DFT results

Within transition-state theory on PBEsol with r2SCAN+rVV10's prefactor, H/W(110) (single adatom) (remark: the same calculation in r2SCAN+rVV10 missed its lab check on barriers; only a scale, as the barrier is under 3 kT) is found to have a hop frequency per pathway in the easiest direction at 100 °C of 7.3e+11 s⁻¹, a hop frequency per pathway in the easiest direction at 250 °C of 1.7e+12 s⁻¹ and a hop frequency per pathway in the easiest direction at 400 °C of 2.9e+12 s⁻¹.
a single Mo adatom on Cu(111) with Zr in a quarter of its top layer was studied in transition-state theory on r2SCAN+rVV10 (remark: not checked against measurements; the added element's arrangement is assumed; only a scale, as the barrier is under 3 kT), where its hop frequency per pathway in the easiest direction at 100 °C equals 1.1e+11 s⁻¹, its hop frequency per pathway in the easiest direction at 250 °C equals 2.5e+11 s⁻¹ and its hop frequency per pathway in the easiest direction at 400 °C equals 3.8e+11 s⁻¹.
a single Co adatom on Au(1 ML, pseudomorphic)/Ru(0001) was studied in transition-state theory on r2SCAN+rVV10 (remark: not checked against measurements; the added element's arrangement is assumed; only a scale, as the barrier is under 3 kT), where its hop frequency per pathway in the easiest direction at 100 °C equals 1.9e+11 s⁻¹, its hop frequency per pathway in the easiest direction at 250 °C equals 3.9e+11 s⁻¹ and its hop frequency per pathway in the easiest direction at 400 °C equals 5.9e+11 s⁻¹.
a single Ru adatom on Mo(110) with Cr in a quarter of its top layer was studied in transition-state theory on RPBE with PBEsol's prefactor (remark: not checked against measurements; the added element's arrangement is assumed), where its hop frequency per pathway in the easiest direction at 25 °C equals 0.0057 s⁻¹, its hop frequency per pathway in the easiest direction at 100 °C equals 4.8 s⁻¹, its hop frequency per pathway in the easiest direction at 250 °C equals 10000 s⁻¹ and its hop frequency per pathway in the easiest direction at 400 °C equals 740000 s⁻¹.
Within transition-state theory on RPBE with r2SCAN+rVV10's prefactor, Zn/Ta(110) (single adatom) (remark: the same calculation in r2SCAN+rVV10 missed its lab check on barriers) is found to have a hop frequency per pathway in the easiest direction at 25 °C of 3.9e+09 s⁻¹, a hop frequency per pathway in the easiest direction at 100 °C of 1.2e+10 s⁻¹ and a hop frequency per pathway in the easiest direction at 250 °C of 4e+10 s⁻¹.